Compound; Space group; Case; Method; Remark; Result
rhombohedral ordered In0.2Al0.8Sb; #160; at a pressure of 2 GPa; PET-OMat-S (machine-learned potential); -; volume 30 Å^3/atom
trigonal ordered TiS1.5Se0.5; #156; -; vdW-DF-cx; -; density of electronic states g(E) within roughly 0.2 eV on either side of the Fermi level 0.203 states/eV per atom
cubic SnPb3O; #221; -; GGA-PBE; -; bulk modulus B 53 GPa
rhombohedral BiAg3S3; #161; -; PET-OMat-S (machine-learned potential); -; lowest zone-center optical phonon frequency (negative if imaginary) 17.74 cm^-1
monoclinic TaTi2HfSi8; #6; -; r²SCAN; -; E_form -0.5 eV/atom
monoclinic Ni3PdGe2Si2; #6; -; GGA-PBE; -; E_form -0.4 eV/atom
trigonal ordered In0.75Sc0.25N; #156; constrained to the In3AlN4 lattice; r²SCAN; -; "directional harmonic mean hole mass ⟨1/mh*⟩⁻¹ 0.668 m_0; modulus of rigidity (Hill average) 48.42 GPa; VRH-averaged elastic modulus E 133.9 GPa; elastic stiffness constant C11 267.4 GPa; elastic stiffness constant C12 167.8 GPa"
tetragonal ZrTi2PbO6; #123; -; MACE-MPA-0 (machine-learned potential); without LO-TO splitting; maximum zone-center phonon frequency (no LO-TO splitting) 666 cm^-1